Simulation summary

Cr2 N1 Zn1 (space group P63/mmc); PBEsol; shear elastic modulus: 97 GPa; E: 239 GPa
Ba2 Se5 V2 (space group P-1); r²SCAN; ΔEf: -1.50 eV/atom
Al1 Pt4 Sc1 (space group I4/mmm); r²SCAN; magnetization M: 0.00 Bohr magnetons per atom
C1 Pt3 Te1 (space group P-1); r²SCAN+rVV10; ΔEf: -0.07 eV/atom
Cr3 Si1 V2 (space group P-3m1); r²SCAN; volume per atom: 12.6 A^3/atom
Cu4FeTiO6 (space group Cm); r²SCAN+U; density: 5.36 g cm⁻³; formation energy ΔEcp relative to the most competing phases: 25 meV/atom
V2WO7 (space group P21/c); r²SCAN+U+rVV10; calculated Eg: 0.78 eV
lithium perrhenate (space group F-43m); HSE06; calculated minimum direct energy gap: 6.03 eV
Bi2 Li3 Na1 Tl2 (space group P-3m1); r²SCAN+rVV10; volume per atom: 24.0 A^3/atom
Co1 Hf4 Pd11 (space group C2/m); r²SCAN (remark: the magnetic order is undecided); maximum local moment m_max: 1.45 Bohr magnetons; spontaneous magnetization: 0.04 T; magnitude of the spin polarisation P at the Fermi energy: 43 %; min(E_non-FM) − EFM: 0.0 meV per magnetic atom
Na2 O2 S1 Ti1 (space group Cmcm); r²SCAN+rVV10; density: 2.66 g cm⁻³; formation energy ΔEcp relative to the most competing phases: 79 meV/atom; cohesive energy of the solid: 4.92 eV/atom
Te3 Zn1 Zr1 (space group P21/m); r²SCAN+rVV10; ΔEf: -0.82 eV/atom
Co3 Ni1 Ta2(0001) (space group R-3m); r²SCAN; E_surf: 2.83 J m⁻²
B5 C2 (space group C2/c); r²SCAN; magnetization M: 0.00 Bohr magnetons per atom
BiZn2RhO5 (space group Cmcm); r²SCAN+rVV10; density: 8.63 g cm⁻³; formation energy ΔEcp relative to the most competing phases: 101 meV/atom; cohesive energy of the solid: 4.17 eV/atom
Zn4MoN4 (space group P21/c); r²SCAN; density: 5.90 g cm⁻³; formation energy ΔEcp relative to the most competing phases: 70 meV/atom; cohesive energy of the solid: 3.66 eV/atom; density of states at the Fermi level: 0.05 per eV per atom